When K3Bi3USe8 (space group R-3m) is calculated with r2SCAN+rVV10, the volume per atom is 31.8 Å^3/atom.

We ran r2SCAN on AgZnAl6 (space group Amm2) and found that its second-order elastic constant C44 is 28.1 GPa, its second-order elastic constant C55 is 26.4 GPa and its second-order elastic constant C66 is 25.1 GPa.

We ran r2SCAN on the Pd-Ag-Au compound PdAg3Au2 (space group P6/mmm, hexagonal) and found that its mean atoms-in-molecules (AIM) charge on Pd is -0.06 e, its mean atoms-in-molecules (AIM) charge on Ag is 0.17 e and its mean atoms-in-molecules (AIM) charge on Au is -0.23 e.

We ran r2SCAN+U on Na2BaMnF6 (sodium barium manganese fluoride) (space group R3, rhombohedral) and found that its theoretical minimum vertical gap between the valence and conduction bands is 4.11 eV.

When the Sr-Ca-Rh compound SrCa4Rh2 (space group Ima2, orthorhombic) is calculated with r2SCAN, the Sr 4d contribution to N(EF) in states per eV per Sr atom is 0.61, the Ca 3d contribution to N(EF) in states per eV per Ca atom is 0.36 and the Rh 4d contribution to N(EF) in states per eV per Rh atom is 0.21.

When Ra4AsBr4 (space group C2/m) is calculated with r2SCAN+rVV10, the average volume of radium atoms by Bader partitioning is 35.5 Å³, the average volume of arsenic atoms by Bader partitioning is 49.2 Å³ and the average volume of bromine atoms by Bader partitioning is 45.3 Å³.

We ran r2SCAN+rVV10 shifted to the HSE06 gap on KAgThS3 (potassium silver thorium sulfide) (space group Cmcm, orthorhombic) and found that its lowest photon energy with direct absorption coefficient α_dir ≥ 1 μm⁻¹ is 3.60 eV, its theoretical onset–gap separation (E_onset − E_gap) is 0.25 eV, its lowest photon energy with direct absorption coefficient α_dir ≥ 10 μm⁻¹ is 3.92 eV, its direct contribution to the absorption coefficient at 589 nm is 0.00 per μm and its ideal solar conversion efficiency of a 0.5 micron thick PV cell without phonon-assisted absorption is 1.0 %.

When the La-Os compound La3Os (space group Pnma, orthorhombic) is calculated with r2SCAN, the real dielectric function ε1(633 nm) is -1.9 and the absorptive part ε2 of the complex permittivity for 633 nm light is 21.

When PdSCl2 (space group P-1, triclinic) is calculated with r2SCAN+SOC, the electronic band gap at the r2SCAN+SOC level is 1.58 eV.

When CaPt2SnSi (space group P4/nmm) is calculated with r2SCAN, the spectral width of the hyperbolic regime is 0.00 eV and the ⟨ε2^inter⟩ (800–2500 nm) is 33.

When Tl3La2TbS6 (thallium lanthanum terbium sulfide) (space group C2/m, monoclinic) is calculated with r2SCAN+rVV10, the number of electrons in occupied 5d states per Tb atom is 1.8, the number of electrons in occupied 3p states per S atom is 4.7 and the centroid of the occupied S 3p PDOS (E_VBM = 0) is -2.23 eV.

We ran r2SCAN+rVV10 on C28H32Br2CuN8O2 (space group P-1, triclinic) and found that its number of electrons in occupied 2p states per C atom is 2.8, its centroid of the occupied C 2p PDOS (E_VBM = 0) is -5.06 eV, its number of electrons in occupied 2p states per O atom is 5.0, its centroid of the occupied O 2p PDOS (E_VBM = 0) is -4.25 eV, its number of electrons in occupied 4p states per Br atom is 5.7 and its centroid of the occupied Br 4p PDOS (E_VBM = 0) is -0.73 eV.